| Crystal | Symmetry | System | Theory | Remark | Biaxial strain coefficient of the formation energy ((001) plane, tensile strain positive) in charge state +4, Fermi energy at the valence-band maximum [meV/%] | dE_f/dε (uniaxial stress ∥ [100], tensile ε > 0, q = +4, E<sub>F</sub> = E<sub>VBM</sub>) [meV/%] |
|---|---|---|---|---|---|---|
| monoclinic HfO2 | P21/c | N on O's site next to N on O's site, in its lowest form at each charge | HSE06 | not checked against measurements | -82 | 53 |